Computed values

crystal, system, functional, remark, electronic reaction energy ΔEr [eV], ΔG at 200 °C with each gas at 1 bar [eV], ΔG at 300 °C with each gas at 1 bar [eV], ΔG at 400 °C with each gas at 1 bar [eV]
reaction 14 Mo2N(s) + Mo(CO)6(g) → 6 Mo2C(s) + 3 MoO2(s) + 14 MoN(s), -, RPBE//rev-vdW-DF2, "this method missed its lab check, putting depositions too far uphill", -7.89, -5.29, -4.72, -4.14
reaction Ti(C6H6)2(g) + 4 SiH3Cl(g) → TiSi2(s) + C6H6(g) + 2 SiCl2(g) + 3 C2H2(g) + 6 H2(g), -, optB88-vdW//rev-vdW-DF2, "this method missed its lab check, putting depositions too far uphill", 8.00, 2.91, 1.96, 1.00
the reaction Ni(CH2CHCH2)2(g) → Ni(s) + 4/3 CH3CHCH2(g) + C2H2(g), -, optB88-vdW//rev-vdW-DF2, "this method missed its lab check, putting depositions too far uphill", 0.90, -0.26, -0.49, -0.71
reaction W((CH3)3CN)2(N(CH3)2)2(g) + 24 N2O(g) → W(s) + 12 CO2(g) + 15 H2(g) + 26 N2(g), -, r2SCAN+rVV10//rev-vdW-DF2, "this method missed its lab check, putting depositions too far uphill", -49.27, -71.42, -75.18, -79.02
reaction 2.362 W(s) + CH3CH2OH(g) → 0.02128 W17O47(s) + 2 WC(s) + 3 H2(g), -, r2SCAN+rVV10//rev-vdW-DF2, not checked against measurements, -1.01, -2.49, -2.66, -2.83
reaction HfCpCl3(g) + SiH3N(CH3)2(g) → HfSi(s) + CpH(g) + CH3NCH2(g) + 3 HCl(g), -, r2SCAN+rVV10//rev-vdW-DF2, "this method missed its lab check, putting depositions too far uphill", 5.65, 3.61, 3.22, 2.83
the reaction Rh(acac)(CO)2(g) + 9/2 chd(g) → Rh(s) + 9/2 C6H6(g) + 4 CO(g) + 2 H2(g) + 3 CH4(g), "acac: acetylacetonate, chd: 1,3-cyclohexadiene", r2SCAN+rVV10//rev-vdW-DF2, "this method missed its lab check, putting depositions too far uphill", 0.73, -5.20, -6.25, -7.30
reaction 3/7 Mo5Si3(s) + SiH3CH3(g) → 8/7 MoSi2(s) + MoC(s) + 3 H2(g), -, rev-vdW-DF2, not checked against measurements, -0.16, -1.35, -1.52, -1.71
the reaction 1/2 [ScCl3]2(g) + 5/2 SiH2I2(g) → ScSi(s) + 3/2 SiCl2(g) + 5/2 H2(g) + 5 I(g), -, rev-vdW-DF2, "this method missed its lab check, putting depositions too far uphill", 12.05, 8.90, 8.27, 7.64
reaction Zr(CH3O)(MeCp)2(CH3)(g) + 4 SiH3Cl(g) → ZrSi2(s) + MeCpH(g) + cyclo[C(CH2)CHCHCHCH](g) + 2 SiCl2(g) + 1/2 C2H4(g) + HCHO(g) + 7 H2(g), MeCpH: 1-methylcyclopentadiene, optB88-vdW//rev-vdW-DF2, "this method missed its lab check, putting depositions too far uphill", 7.23, 1.95, 0.99, 0.04
reaction Co(CH2CHCH2)(CO)3(g) + 1/2 CH3CH(CH3)OH(g) → Co(s) + 1/2 CH3C(CH3)O(g) + 3/2 CH2CCH2(g) + 3/2 CO2(g), -, rev-vdW-DF2, "this method missed its lab check, putting depositions too far uphill", 1.35, -0.11, -0.39, -0.65
reaction Ir(CH2CHCHCH2)Cp(g) + 2/3 O2(g) → Ir(s) + CpH(g) + 5/6 CH2CHCHCH2(g) + 2/3 CO2(g), -, optB88-vdW//rev-vdW-DF2, "this method missed its lab check, putting depositions too far uphill", -3.44, -4.19, -4.34, -4.49
reaction Pt(CH3)3Cp(g) + 16 N2O(g) → Pt(s) + 8 CO2(g) + 7 H2(g) + 16 N2(g), -, rev-vdW-DF2, "this method missed its lab check, putting depositions too far uphill", -36.71, -47.50, -49.36, -51.26
the reaction Mo((CH3)3CN)2(N(CH3)2)2(g) + Si2H6(g) → MoSi2(s) + (CH3)3CNH2(g) + CH3C(CH2)CH3(g) + 2 CH3NCH2(g) + 7/2 H2(g) + 1/2 N2(g), -, rev-vdW-DF2, "this method missed its lab check, putting depositions too far uphill", 0.51, -3.71, -4.49, -5.27
the reaction 1/2 [Cu(Me-amd)]2(g) → Cu(s) + 1/2 HMe-amd(g) + 1/2 CH3NC(CH3)NCH2(g), "HMe-amd: N,N'-dimethylacetamidine, Me-amd: N,N'-dimethylacetamidinate", r2SCAN+rVV10//rev-vdW-DF2, "this method missed its lab check, putting depositions too far uphill", 0.01, -0.50, -0.60, -0.70
reaction 2 [AlH(CH3)2]2(g) + 1/4 [CuCl]4(g) → CuAl(s) + 2 Al(CH3)3(g) + Al(CH3)2Cl(g) + 2 H2(g), -, RPBE//rev-vdW-DF2, "this method missed its lab check, putting depositions too far uphill", -0.43, -2.40, -2.77, -3.15
the reaction 5 Ti(CH3CH(CH3)O)4(g) + 3 SiCl4(g) → Ti5Si3(s) + 20 CH3C(CH3)O(g) + 4 H2(g) + 12 HCl(g), -, r2SCAN+rVV10//rev-vdW-DF2, "this method missed its lab check, putting depositions too far uphill", 42.03, 17.37, 12.95, 8.55
the reaction 2 NiCp(NO)(g) + 3 Al(CH3)3(g) + 21/2 H2(g) → Ni2Al3(s) + 2 CpH(g) + 9 CH4(g) + 2 NH3(g) + 2 H2O(g), -, optB88-vdW//rev-vdW-DF2, "this method missed its lab check, putting depositions too far uphill", -15.01, -12.41, -12.24, -12.03
reaction 13/5 Ti5Si3(s) + SiH3Cl(g) → 11/5 Ti5Si4(s) + 1/2 TiCl2(s) + 3/2 TiH2(s), -, r2SCAN+rVV10//rev-vdW-DF2, not checked against measurements, -3.33, -2.18, -1.96, -1.73
reaction Ru(chd)(CO)3(g) + 2 O2(g) → Ru(s) + C6H6(g) + 3 CO2(g) + H2O(g), "chd: 1,3-cyclohexadiene", RPBE//rev-vdW-DF2, "this method missed its lab check, putting depositions too far uphill", -9.38, -10.44, -10.67, -10.89
reaction CoCp(CO)2(g) + 4 SiH3Cl(g) → CoSi2(s) + CpH(g) + 2 SiCl2(g) + 2 CO(g) + 11/2 H2(g), -, RPBE//rev-vdW-DF2, "this method missed its lab check, putting depositions too far uphill", 2.79, -0.78, -1.45, -2.12
reaction Ni(iPr-dad)2(g) + 1/3 Si3H8(g) → NiSi(s) + 2 iPr-dad(g) + 4/3 H2(g), "iPr-dad: 1,4-diisopropyl-1,4-diazabutadiene", r2SCAN+rVV10//rev-vdW-DF2, "this method missed its lab check, putting depositions too far uphill", -0.29, -1.92, -2.23, -2.54
reaction 3/4 Co(s) + N2O(g) → 1/4 Co3O4(s) + N2(g), -, RPBE//rev-vdW-DF2, not checked against measurements, -1.91, -1.84, -1.82, -1.80
reaction 7/2 Ti(N(CH3)2)2Cl2(g) + 1/2 Si2Cl6(g) → TiSi(s) + 5/2 TiCl4(g) + 7 CH3NCH2(g) + 7/2 H2(g), -, r2SCAN+rVV10//rev-vdW-DF2, "this method missed its lab check, putting depositions too far uphill", 11.35, 4.22, 3.00, 1.78